We ran HSE06 on r2SCAN geometries on a Ga atom (bonded to 5 O; to 4 O without the defect; 3.53 Å from the defect) at interstitial H (charge -1; as H on metal; nearest metals In at 1.8 Å, Zn at 2.2 Å, Zn at 2.9 Å, Zn at 2.9 Å and Ga at 3.1 Å) in amorphous In-Ga-Zn oxide (In:Ga:Zn = 1:3:2) (remark: such values missed their lab check; a learned potential made the glass; usually not the lowest form at this charge; includes a lasting rearrangement of the glass; the sign means little, as η is near 1) and found that its quadrupole coupling C_Q of ⁷¹Ga is -20.9 MHz.
We ran r2SCAN meta-GGA on a Ga atom (neighbours O at 1.89, 1.92, 1.99 and 2.08 Å; H at 1.58 Å; nearest metal Zn at 2.88 Å; 1.58 Å from the defect) at an O vacancy holding two H (charge 0; as two H on metals; the missing O was bonded to 2 Ga and 1 Zn; nearest metals Ga at 1.9 Å, Zn at 1.9 Å, Ga at 2.2 Å, Ga at 2.8 Å and In at 3.6 Å) in amorphous multicomponent oxide with In, Ga and Zn cations in a mole ratio of 2:1:1 (remark: such values missed their lab check; a learned potential made the glass; includes a lasting rearrangement of the glass; the sign means little, as η is near 1) and found that its quadrupole coupling C_Q of ⁷¹Ga is -22.1 MHz and its field-gradient asymmetry η is 0.97.
When a Ga atom (with a share of the trapped electrons; neighbours O at 1.87, 1.87 and 1.96 Å; nearest metal Ga at 2.50 Å; 1.51 Å from the defect) at an O vacancy (charge 0; the missing O was bonded to 3 Ga; nearest metals Ga at 1.5 Å, Ga at 1.7 Å, Ga at 2.5 Å, In at 3.0 Å and Ga at 3.3 Å) in a-InGaO (In:Ga = 1:1) is calculated with HSE06 on r2SCAN geometries (remark: such values missed their lab check; a learned potential made the glass; the sign means little, as η is near 1), the quadrupole coupling C_Q of ⁷¹Ga is -20.0 MHz and the field-gradient asymmetry η is 0.88.
When a Ga atom (bonded to 4 O at 1.83 to 1.90 Å) in amorphous multicomponent oxide with In, Ga and Zn cations in a mole ratio of 5:1:3 (defect-free, quenched sample 2) is calculated with LAK on r2SCAN geometries (remark: such values missed their lab check; a learned potential made the glass), the quadrupole coupling C_Q of ⁷¹Ga is 16.5 MHz.
We ran r2SCAN meta-GGA on a Ga atom (bonded to 5 O; 3.46 Å from the defect) at an O vacancy holding one H (charge +1; as H on metal; the missing O was bonded to 1 In and 3 Ga; nearest metals Ga at 2.1 Å, Ga at 2.1 Å, In at 2.2 Å, Ga at 2.4 Å and Ga at 3.2 Å) in a-InGaO (In:Ga = 1:2) (remark: such values missed their lab check; a learned potential made the glass) and found that its quadrupole coupling C_Q of ⁷¹Ga is -19.8 MHz and its field-gradient asymmetry η is 0.75.
We ran LAK on r2SCAN geometries on a Ga atom (bonded to 4 O; 3.21 Å from the defect) at interstitial H (charge -1; as H on metal; nearest metals Ga at 1.7 Å, Zn at 1.9 Å, Ga at 2.4 Å, Ga at 2.6 Å and Ga at 3.2 Å) in a-InGaZnO4 model prepared by cooling at 3 K/ps (remark: such values missed their lab check; a learned potential made the glass; usually not the lowest form at this charge) and found that its quadrupole coupling C_Q of ⁷¹Ga is 18.2 MHz.
When a Ga atom (bonded to 4 O; 3.49 Å from the defect) at an O vacancy (charge +2; the missing O was bonded to 1 In, 1 Ga and 1 Zn; nearest metals Zn at 2.1 Å, Ga at 2.7 Å, In at 2.9 Å, Zn at 3.4 Å and Ga at 3.5 Å) in amorphous multicomponent oxide with In, Ga and Zn cations in a mole ratio of 1:2:1 is calculated with r2SCAN meta-GGA (remark: such values missed their lab check; a learned potential made the glass; includes a lasting rearrangement of the glass), the quadrupole coupling C_Q of ⁷¹Ga is 9.8 MHz and the field-gradient asymmetry η is 0.65.
When a Ga atom (bonded to 6 O; 3.57 Å from the defect) at interstitial H (charge -1; as H on metal; nearest metals Ga at 1.6 Å, Ga at 2.0 Å, Ga at 2.7 Å, Ga at 2.8 Å and Ga at 3.2 Å) in glassy Ga2O3 is calculated with LAK on r2SCAN geometries (remark: such values missed their lab check; a learned potential made the glass; usually not the lowest form at this charge), the quadrupole coupling C_Q of ⁷¹Ga is -13.7 MHz.
We ran HSE06 on r2SCAN geometries on a Ga atom (bonded to 5 O; to 6 O without the defect; 3.72 Å from the defect) at interstitial H (charge -1; as H on metal; nearest metals Ga at 1.5 Å, Ga at 2.5 Å, In at 2.5 Å, Ga at 3.0 Å and Ga at 3.2 Å) in a-InGaO (In:Ga = 1:5) (remark: such values missed their lab check; a learned potential made the glass; usually not the lowest form at this charge; includes a lasting rearrangement of the glass) and found that its quadrupole coupling C_Q of ⁷¹Ga is -9.9 MHz.
When a Ga atom (bonded to 4 O; 3.94 Å from the defect) at interstitial H (charge -1; as H on metal; nearest metals Zn at 1.7 Å, Ga at 1.7 Å, Zn at 3.1 Å, Ga at 3.2 Å and Zn at 3.2 Å) in amorphous Ga-Zn oxide (Ga:Zn = 5:1) is calculated with LAK on r2SCAN geometries (remark: such values missed their lab check; a learned potential made the glass; usually not the lowest form at this charge; includes a lasting rearrangement of the glass), the quadrupole coupling C_Q of ⁷¹Ga is 15.7 MHz.
When a Ga atom (with a share of the trapped electrons; neighbours O at 1.85 and 1.86 Å; nearest metal In at 2.90 Å; 2.86 Å from the defect) at an O vacancy holding one H (charge -1; as H on metal; the missing O was bonded to 3 In; nearest metals In at 2.1 Å, In at 2.2 Å, In at 2.4 Å, Ga at 2.9 Å and In at 3.5 Å) in amorphous multicomponent oxide with In, Ga and Zn cations in a mole ratio of 10:1:1 is calculated with LAK on r2SCAN geometries (remark: such values missed their lab check; a learned potential made the glass; it may ionize in a larger cell; metals trap two of the electrons, and in HSE06 such forms are almost never as stable as charge +1; includes a lasting rearrangement of the glass), the quadrupole coupling C_Q of ⁷¹Ga is 53.3 MHz and the field-gradient asymmetry η is 0.05.
We ran HSE06 on r2SCAN geometries on a Ga atom (bonded to 4 O; 3.94 Å from the defect) at an O vacancy holding one H (charge -1; as H on metal; the missing O was bonded to 4 Zn; nearest metals Zn at 1.4 Å, Zn at 1.6 Å, Zn at 1.8 Å, Zn at 2.2 Å and Zn at 3.6 Å) in a-GaZnO (Ga:Zn = 1:5) (remark: such values missed their lab check; a learned potential made the glass; metals trap two of the electrons, and in HSE06 such forms are almost never as stable as charge +1) and found that its quadrupole coupling C_Q of ⁷¹Ga is 25.5 MHz.
We ran r2SCAN with semicore states on a Ga atom (bonded to 4 O at 1.82 to 1.88 Å) in amorphous multicomponent oxide with In, Ga and Zn cations in a mole ratio of 2:2:1 (defect-free, quenched sample 2) (remark: such values missed their lab check; a learned potential made the glass) and found that its quadrupole coupling C_Q of ⁷¹Ga is -15.0 MHz.
We ran HSE06 on r2SCAN geometries on a Ga atom (bonded to 4 O; 3.76 Å from the defect) at an O vacancy (charge 0; the missing O was bonded to 3 In; nearest metals In at 1.8 Å, In at 2.2 Å, In at 2.3 Å, In at 2.8 Å and Ga at 3.8 Å) in a-InGaO (In:Ga = 3:1) (remark: such values missed their lab check; a learned potential made the glass) and found that its quadrupole coupling C_Q of ⁷¹Ga is 20.8 MHz.
We ran HSE06 on r2SCAN geometries on a Ga atom (bonded to 4 O; 2.59 Å from the defect) at an O vacancy (charge +2; the missing O was bonded to 1 Ga and 2 Zn; nearest metals Zn at 2.1 Å, Ga at 2.5 Å, Zn at 2.5 Å, Ga at 2.6 Å and Ga at 3.7 Å) in amorphous Ga-Zn oxide (Ga:Zn = 1:2) (remark: such values missed their lab check; a learned potential made the glass) and found that its quadrupole coupling C_Q of ⁷¹Ga is -13.3 MHz.
We ran LAK on r2SCAN geometries on a Ga atom (bonded to 5 O at 1.81 to 2.11 Å) in amorphous In-Ga-Zn oxide (In:Ga:Zn = 3:1:2) (defect-free, quenched sample 2) (remark: such values missed their lab check; a learned potential made the glass) and found that its quadrupole coupling C_Q of ⁷¹Ga is -24.6 MHz.
We ran r2SCAN meta-GGA on a Ga atom (bonded to 5 O at 1.82 to 2.25 Å) in amorphous multicomponent oxide with In, Ga and Zn cations in a mole ratio of 2:1:2 (defect-free, quenched sample 2) (remark: such values missed their lab check; a learned potential made the glass) and found that its quadrupole coupling C_Q of ⁷¹Ga is -16.4 MHz and its field-gradient asymmetry η is 0.39.